Computed values

We ran HSE on SrIn₂As₂ (#194) and found that its calculated band gap is 0.3 eV.